DFT results

SCAN+rVV10 run on tausonite (strontium titanate), Se on the O site, 1 in 24 (remark: doubtful: it includes the strain energy of another functional's geometry) finished: substitution energy = 6.75 eV
vdW-DF run on (010)-oriented orthorhombic yttrium orthoaluminate surface (Pmc2_1, #26), 11.3 Å film finished: ionization potential = 6.07 eV
MACE-MPA-0 (machine-learned potential) run on (11-20)-oriented rhombohedral Ag3Pt surface (R-3m, #166), 4.2 Å film finished: surface energy = 1.15 J/m2
HSE06 run on rhombohedral ordered Mg0.5Cd0.5Se0.25Te0.75 (R3m, #160), neutral Se interstitial, 32-atom cell finished: largest shift of a host atom = 1.332 Å
HSE06 run on (001)-oriented cubic Au12Ge surface (Im-3, #204), 7.7 Å film finished: computed band gap = 0.00 eV
r2SCAN run on Hg2NiTeO6 (R-3), neutral Te-on-Hg antisite, 40-atom cell, from the pure elements (remark: not the ground state) finished: formation energy = 0.52 eV
r2SCAN run on trigonal ordered AgIn0.5Ga0.5O2 (P-3m1, #164) finished: lattice constant a = 3.135 Å, lattice constant c = 12.58 Å
PBEsol run on (001)-oriented cubic CrLaF6 surface (Fm-3m, #225), 8.4 Å film finished: surface energy = 0.50 J/m2
r2SCAN run on trigonal Mo3TiZr2N6 (P312, #149) (remark: doubtful: the cell's symmetry or starting geometry may have kept it from a lower structure) finished: density of states within about 0.4 eV of the Fermi level = 0.339 states/eV per atom
PBEsol run on cubic RuCa2H6 (Fm-3m, #225) finished: shear modulus (Hill average) = 44.03 GPa, Young's modulus (Hill average) = 106.6 GPa, elastic constant C11 = 130.0 GPa, elastic constant C12 = 27.30 GPa, elastic constant C44 = 39.72 GPa, Poisson's ratio (Hill average) = 0.211
PBEsol run on trigonal ordered Ga1.5Al1.5N2As (P3m1, #156), neutral N vacancy defect (site 4 of 4), 36-atom cell, from the pure elements finished: formation energy = 2.52 eV
HSE06 run on trigonal molybdenum mononitride (P3m1, #156), Bi on the Mo site, 1 in 18 finished: substitution energy = 5.05 eV
r2SCAN run on (100)-oriented orthorhombic ZnPt5Mn2 surface (Pbam, #55), 10.9 Å film finished: work function = 4.58 eV
BEEF-vdW run on orthorhombic RuCuLaGe2 (F222, #22) finished: volume = 19.0 Å³/atom
HSE06 run on FeCo3Al2 (P4/mmm) finished: density of states within about 0.4 eV of the Fermi level = 0.167 states/eV per atom, spin polarisation near the Fermi level = 31.59 %, largest spin moment on one atom = 3.236 μB
PBEsol run on YbCeSe3 (Cmcm), (110) surface, 15.2 Å film finished: computed band gap = 0.00 eV
HSE06 run on (11-20)-oriented rhombohedral LuCsTe2 surface (R-3m, #166), 4.4 Å film finished: electron affinity = 2.24 eV
PBEsol run on monoclinic Co8RhIrRu4 (Pm, #6) finished: formation energy = 0.15 eV/atom
HISS run on (100)-oriented tetragonal Ni6SiS2 surface (I4mm, #107), 6.9 Å film finished: work function = 5.01 eV
SCAN+rVV10 run on monoclinic Ga9Ag3Au10In2La6 (C2, #5), close pair finished: density of states within about 0.4 eV of the Fermi level = 0.466 states/eV per atom
vdW-DF2 run on monoclinic AuPd3Te8 (C2/m, #12) finished: density of states within about 0.4 eV of the Fermi level = 0.520 states/eV per atom
r2SCAN run on braggite Pt3PdS4, P on the S site, 1 in 16 (remark: doubtful: the moment doesn't fit the electron count, so bands are partly filled on this k-mesh) finished: net spin moment of the cell = 0.560 μB, largest spin moment on one atom = 0.096 μB
PBEsol run on orthorhombic ordered BaCuP0.5Sb0.25As0.25 (Imm2, #44) finished: mean distance from Sb to its 3 nearest neighbours = 2.545 Å
r²SCAN-L run on hexagonal Al2Ag3La (P6/mmm, #191) finished: density of states within about 0.4 eV of the Fermi level = 0.589 states/eV per atom